DFT results

According to harmonic transition-state theory on rev-vdW-DF2, the reaction Si2H6* → 2 SiH3* on Mo(110) precovered with 2.3 (Cp) per nm² (1.75 nm² cell) (remark: this method missed its lab check on clean surfaces' barriers; the path may rise further; only an estimate, as no saddle converged) has a log10 of the reverse reaction rate per site in s⁻¹ at unit coverages and 300 °C of -22.8.